According to DFT-r2SCAN, tetragonal LiLaAs2 (#129) has a formation energy from the elements of -1.19 eV per atom.